{"formula": "α-cristobalite SiO2(101) surface with 4.9 single silanols/nm²", "case": "etch step (*O)3SiF + COF2(g) → (*O)2SiF2 + *OCOF (COF2 breaking the Si-O back bond), 1.63 nm² slab model", "xc": "transition-state theory on HSE06-D3(BJ)//r²SCAN+rVV10 with a CCSD(T) cluster correction", "remark": "r2SCAN+rVV10 missed its lab check on barriers", "decadic logarithm of the barrier-crossing frequency per vacant site in s⁻¹ from the gas at 1 Torr and 25 °C": -29.7, "decadic logarithm of the barrier-crossing frequency per vacant site in s⁻¹ from the gas at 1 Torr and 250 °C": -16.6, "decadic logarithm of the barrier-crossing frequency per vacant site in s⁻¹ from the gas at 1 Torr and 600 °C": -9.5, "decadic logarithm of the barrier-crossing rate constant in s⁻¹ from the adsorbed state at 25 °C": -25.0, "decadic logarithm of the barrier-crossing rate constant in s⁻¹ from the adsorbed state at 250 °C": -9.4, "decadic logarithm of the barrier-crossing rate constant in s⁻¹ from the adsorbed state at 600 °C": -1.1}
{"formula": "otherwise H-covered Si(001)-2×1", "case": "reaction SiH3CH3(g) → SiH3* + CH3* (dissociative adsorption) at the two atoms of one dimer (bare Si and bare Si), 2.36 nm² cell", "xc": "transition-state theory on HSE06-D3(BJ)//r²SCAN+rVV10", "remark": "r2SCAN+rVV10 missed its lab check on barriers", "log10 of the number of barrier crossings per second per free site from the gas at 1 Torr, 400 °C": -3.6, "log10 of the number of barrier crossings per second per free site from the gas at 1 Torr, 600 °C": -2.3, "log10 of the number of barrier crossings per second per free site from the gas at 1 Torr, 800 °C": -1.3, "log10 of the number of barrier crossings per second per free site from the gas at 1 Torr, 1000 °C": -0.7, "log k (base 10, s⁻¹) referenced to the adsorbed state, T = 400 °C": 2.9, "log k (base 10, s⁻¹) referenced to the adsorbed state, T = 600 °C": 5.2}